| Crystal | Symmetry | System | Theory | Result |
|---|---|---|---|---|
| cubic Cu8 O1 Se3 | F-43m, #216 | - | r2SCAN+D4 | formation energy 0.06 eV/atom |
| BaAs2 | P21/m | - | HSE06 | formation energy -0.89 eV/atom |
| tetragonal Cu1 Ni1 Rh1 | P4mm, #99 | - | BEEF-vdW | formation energy 0.08 eV/atom |
| trigonal Cu1 Mg1 P2 Y1 | P3m1, #156 | - | r2SCAN | volume 18.9 Å³/atom |
| tetragonal Au1 Ba2 Cu1 O4 | P4/mmm, #123 | (100) biaxial strain, ε∥ = -3%, ε⊥ = 0 | PBEsol+D3(BJ) | density of states within about 0.2 eV of the Fermi level 0.630 states/eV per atom; largest spin moment on one atom 0.001 μB |
| Ni2Ag2Zn | I4/mmm | - | r2SCAN | computed band gap 0.00 eV |
| tetragonal H2 La1 O2 Y1 | P-4m2, #115 | SL with (m, n) = (1, 1) | SG4 | mean electron effective mass 0.60 m_e |
| cubic Ir1 Ta2 Ti1 | Fm-3m, #225 | - | mBEEF | density of states within about 0.2 eV of the Fermi level 0.640 states/eV per atom; mean Fermi velocity 4.211 10⁵ m/s |
| Sc2HfN | Immm | - | r2SCAN+SOC | density of states within about 0.2 eV of the Fermi level 0.738 states/eV per atom; mean Fermi velocity 2.761 10⁵ m/s |
| tetragonal Hf1 Ni2 Si2 | I4/mmm, #139 | at a pressure of 5 GPa | LDA | density of states within about 0.2 eV of the Fermi level 0.507 states/eV per atom |
| monoclinic O1 Pt4 S2 Se1 Te4 | Cm, #8 | - | r2SCAN+rVV10+SOC | density of states within about 0.4 eV of the Fermi level 0.244 states/eV per atom |
| Ba2Ga2Al2Se3S5 | P1 | - | r2SCAN | mean electron effective mass 0.38 m_e |
| orthorhombic Mo1 Ni1 Pt1 Ti1 | Pmmm, #47 | - | HSEsol | computed band gap 0.00 eV |
| cubic Mo1 Pt1 Zr2 | Fm-3m, #225 | - | LDA | density of states within about 0.2 eV of the Fermi level 0.450 states/eV per atom; mean Fermi velocity 4.458 10⁵ m/s |
| Be2Hg4Se5Te | P3m1 | - | PBEsol | shear modulus (Hill average) 15.61 GPa; Young's modulus (Hill average) 42.56 GPa; elastic constant C11 61.56 GPa; elastic constant C12 39.62 GPa; elastic constant C13 41.35 GPa; elastic constant C33 117.2 GPa |
| Cd3HgZn2Te6 | P3m1 | - | SevenNet-0+D3(BJ) (machine-learned potential) | formation energy -0.32 eV/atom |